Calculated properties

We ran r2SCAN+D3(BJ) on TeBr2 (P42/mnm) and found that its calculated band gap is 1.0 eV.
We ran GGA-PBEsol on stannite-type Cu2HgSiTe4 and found that its bulk modulus is 56 GPa.
We ran MACE-MPA-0 (machine-learned potential) on In6NP2As3 (P3m1) (remark: without LO-TO splitting) and found that its top optical phonon is 514 cm⁻¹.
When alpha-Zn3P2 (P42/nmc) (ε_biax = +0.8% in the (001) plane) is calculated with GGA-PBE, the calculated smallest direct gap is 0.250 eV. When unstrained Zn3P2 (tetragonal, P42/nmc) is measured, the band gap is 1.5 eV (direct).
We ran DFT-LDA on Li4Cl3Br (Cmmm) (-1% uniaxial strain along [100]) and found that its calculated band gap is 5.2 eV.
When InGa5P6 (R3) is calculated with SevenNet-0 (machine-learned potential) (remark: without LO-TO splitting), the top optical phonon is 338 cm⁻¹.
When Co2Pd (P-3m1) (ε_biax = -2% in the (0001) plane) is calculated with MEAM (force field), the energy relative to the unstrained cell is 11.81 meV/atom and the mean in-plane stress, positive in tension is -7.998 GPa.
When CdCuO2 (P4/mmm) is calculated with CHGNet 0.3.0 (machine-learned potential), the elastic constant C44 is 36.05 GPa, the Poisson's ratio (Hill average) is 0.380, the longitudinal speed of sound in a polycrystal is 5.020 km/s, the transverse speed of sound in a polycrystal is 2.212 km/s and the elastic Debye temperature is 326.8 K.